crystal  space group  system  theory  remark  result
chromous fluoride  P2₁/c  Mn_{Cr} defect, -1.2% biaxial strain in the (100) plane, 1/12 doping  GGA-PBEsol  -  net spin moment of the cell 49 μB; largest spin moment on one atom 4.070 μB
AlGa₃N₃P  Cm  Zn_{Ga} defect (site 3 of 3), doped with 5.56% zinc  LDA  doubtful  net spin moment of the cell 0.333 μB; largest spin moment on one atom 0.095 μB
barium titanium oxide  Amm2  substitutional vanadium on the titanium site, 1 out of 6  PBEsol+U  -  net spin moment of the cell 1 μB; largest spin moment on one atom 0.941 μB
ordered Sc₀.₇₅In₀.₂₅N  Cmmm  Ge_{N} defect (next to 2 In and 4 Sc), 1 out of 16  LDA  doubtful  net spin moment of the cell 0.337 μB; largest spin moment on one atom 0.054 μB
niobium iron antimonide  F4̄3m  neutral V_{Fe} defect, calculated in a cell of 24 atoms  r²SCAN  -  net spin moment of the cell 2.001 μB; largest spin moment on one atom 0.453 μB
Co₄NbTi  F4̄3m  neutral V_{Ti} defect, calculated in a cell of 24 atoms  r²SCAN  doubtful  net spin moment of the cell 19.98 μB
AlGa₂N₃  Imm2  neutral V_{Ga} defect, calculated in a cell of 30 atoms  GGA-PBE  -  net spin moment of the cell 3 μB; largest spin moment on one atom 0.708 μB
MgZnSn2O6  R3  neutral Zn vacancy, 40-atom cell  r²SCAN  -  net spin moment of the cell 2 μB; largest spin moment on one atom 0.371 μB
ε-iron monosilicide  -  Mn_{Fe} defect, doped with 12.5% manganese  GGA-PBEsol  -  net spin moment of the cell 1.001 μB; largest spin moment on one atom 0.502 μB
ordered Ge₀.₅Sn₀.₅O₂  Cmmm  substitutional vanadium on the germanium site, 1 out of 4  vdW-DF-cx+U  -  net spin moment of the cell 1 μB; largest spin moment on one atom 1.043 μB
Al8As7Bi  Pmm2  neutral Al vacancy (site 3 of 6), 32-atom cell  GGA-PBE  doubtful  net spin moment of the cell 0.187 μB; largest spin moment on one atom 0.024 μB
AlBP₂  P3m1  Ge_{B} defect (site 3 of 3), 1 out of 9  PBE+D3(BJ)  doubtful  net spin moment of the cell 0.016 μB; largest spin moment on one atom 0.004 μB
In₄Te₂SeS  P3m1  As_{Se} defect, 1 out of 4  PBE+D3(BJ)  doubtful: the moment doesn't fit the electron count, so bands are partly filled on this k-mesh  net spin moment of the cell 0.553 μB; largest spin moment on one atom 0.038 μB
RbSn2AsBr2  P-6m2  Te substituting for Br, 1 in 8  r²SCAN+rVV10  doubtful: the moment doesn't fit the electron count, so bands are partly filled on this k-mesh  net spin moment of the cell 0.748 μB; largest spin moment on one atom 0.075 μB
ordered In₀.₈Al₀.₂As  Cm  neutral V_{In} defect (site 1 of 4), calculated in a cell of 30 atoms  GGA-PBE  doubtful: the moment doesn't fit the electron count, so bands are partly filled on this k-mesh  net spin moment of the cell 0.557 μB; largest spin moment on one atom 0.081 μB
MgLiH₃  R3c  neutral V_{Mg} defect, calculated in a cell of 70 atoms  GGA-PBEsol  -  net spin moment of the cell 2 μB; largest spin moment on one atom 0.109 μB
Sn₃ZrS₈  C2/m  Sb_{S} defect (site 3 of 4), doped with 12.5% antimony  rev-vdW-DF2  doubtful  net spin moment of the cell 0.197 μB; largest spin moment on one atom 0.027 μB
AgLiCl₂  R3̄m  Co_{Li} defect, 1 out of 7  GGA-PBEsol  -  net spin moment of the cell 2 μB; largest spin moment on one atom 1.925 μB
Bi4Se3Te3  Cm  Si substituting for Bi (site 3 of 4), 1 in 12  rVV10  doubtful: the moment doesn't fit the electron count, so bands are partly filled on this k-mesh  net spin moment of the cell 0.778 μB; largest spin moment on one atom 0.139 μB
Sr₃SeTe₂  P6̄m2  neutral V_{Sr} defect (next to 3 Se and 3 Te), calculated in a cell of 24 atoms  GGA-PBEsol  doubtful: the moment doesn't fit the electron count, so bands are partly filled on this k-mesh  net spin moment of the cell 0.922 μB; largest spin moment on one atom 0.109 μB
InCu₂ScO₄  C2/m  N_{O} defect (site 1 of 2), ε_biaxial = -0.75%, strain plane (001) in the ordered-cell basis, doping level 1/16  GGA-PBEsol  -  net spin moment of the cell 1 μB; largest spin moment on one atom 0.145 μB
CoMnNa₂As₂  P4̄m2  Al_{As} defect, 1 out of 8  GGA-PBEsol  doubtful  net spin moment of the cell 5.869 μB; largest spin moment on one atom 2.319 μB
ordered In₀.₅Ga₀.₅Se  R3m  Pb_{In} defect, 1 out of 7  PBEsol+D3(BJ)  doubtful  net spin moment of the cell 0.275 μB; largest spin moment on one atom 0.039 μB
cubic boron antimonide  -  Si_{B} defect, 1 out of 16  r²SCAN+D3(BJ)-ATM  doubtful  net spin moment of the cell 0.333 μB; largest spin moment on one atom 0.017 μB